DFT results

At the r²SCAN level, BiSbV2O8 [P2, monoclinic] (+4.5% (100) biaxial strain) shows a calculated band-gap energy of 2.74 eV. According to HSE, Mg2LaHgP3 [P63/mmc, hexagonal] (-1.2% [11-20] uniaxial strain) has a calculated band-gap energy of 0.39 eV. At the r2SCAN+rVV10+SOC level, CaLaIrRuSn2 [Pmm2, orthorhombic] shows a calculated band-gap energy of 0.00 eV. At the LAK level, Pt4SnSi3S4 [P1] shows a calculated band-gap energy of 1.36 eV.